Simulation summary

Crystal, Symmetry, Method, Fraction of electron scattering due to polar phonons in the pure crystal at 900 K [%], "n-type power factor anisotropy at 900 K (AMSET, best-axis peak over worst-axis value at the same doping)", AMSET power factor at 900 K and optimal electron doping along the most favourable axis [μW/(cm K²)], "σ (AMSET, ne = 10¹⁹ cm⁻³, T = 900 K) [S/cm]", "μe (n = 10¹⁹ cm⁻³, 900 K, AMSET) [cm2/V·s]"
BeSiAsP, Cc, "AMSET without the carriers' screening of phonons (r2SCAN's bands fitted to HSE06's, with spin-orbit coupling)", 76, 1.2, 71.6, 114, 71
spinel ZnGa2O4, -, "AMSET without the carriers' screening of phonons (r2SCAN's bands fitted to HSE06's, with spin-orbit coupling)", 98, 1.0, 2.7, 28, 17
monoclinic CdGeO3, "C2/c, #15", "AMSET without the carriers' screening of phonons (r2SCAN's bands fitted to HSE06's, with spin-orbit coupling)", 99, 1.1, 2.7, 19, 12
La3CuSiSe7, P63, "AMSET without the carriers' screening of phonons (r2SCAN's bands fitted to HSE06's, with spin-orbit coupling)", 97, 3.6, 8.6, 7, 5
cubic SrPo, "Fm-3m, #225", "AMSET without the carriers' screening of phonons (r2SCAN's bands fitted to HSE06's, with spin-orbit coupling)", 97, 1.0, 16.1, 22, 14
rhombohedral ZnInAsSe, "R3m, #160", "AMSET without the carriers' screening of phonons (r2SCAN's bands fitted to HSE06's, with spin-orbit coupling)", 95, 1.0, 6.8, 287, 179
lead-tin yellow type I (Pb2SnO4), "P42/mbc, #135", "AMSET without the carriers' screening of phonons (r2SCAN's bands fitted to HSE06's, with spin-orbit coupling)", 98, 16.0, 10.0, 8, 5
tetragonal In2MoO6, "P42/mnm, #136", "AMSET without the carriers' screening of phonons (r2SCAN's bands fitted to HSE06's, with spin-orbit coupling)", 99, 3.7, 4.7, 7, 4
tetragonal YAgTe2, "P-421m, #113", "AMSET without the carriers' screening of phonons (r2SCAN's bands fitted to HSE06's, with spin-orbit coupling)", 98, 2.3, 35.6, 16, 10
tetragonal Al2BiP, "I-42d, #122", "AMSET without the carriers' screening of phonons (r2SCAN's bands fitted to HSE06's, with spin-orbit coupling)", 87, 2.8, 51.0, 96, 60
rhombohedral LiScS2, "R-3m, #166", "AMSET without the carriers' screening of phonons (r2SCAN's bands fitted to HSE06's, with spin-orbit coupling)", 98, 2.3, 14.9, 10, 7
hexagonal BaZn(CO3)F2, "P63/m, #176", "AMSET without the carriers' screening of phonons (r2SCAN's bands fitted to HSE06's, with spin-orbit coupling)", 99, 1.3, 1.4, 5, 3